Calculated properties

According to r2SCAN+rVV10, AlMe2Cl adsorbed on GaN(10-10), with one NH2 on each top Ga and one H on each top N (coverage 1.01 per nm², intact) (remark: not checked against measurements) has an adsorption energy (against half a free [AlMe2Cl]2 molecule) of -1.27 eV.